{"compound": "double-layer WSSe with AbA BcB stacking order and Se-terminated outer surfaces (planes Se, W, S, S, W, Se)", "system": "under a vertical pressure of 4 GPa, sites lettered from the bottom, anions in capitals", "method": "optB86b-vdW", "remark": "not checked against measurements", "valence band edge Ev relative to the vacuum above the top surface [eV]": -4.497, "conduction band minimum relative to the top vacuum level [eV]": -3.650}
{"compound": "in-plane diffusion of the N interstitial within the (101) twin boundary in C54 TiSi2", "system": "with a the shortest axis and c the longest", "method": "RPBE", "remark": "not checked against measurements", "segregation energy relative to the same defect in bulk TiSi2 (negative = favourable) [eV]": -0.39}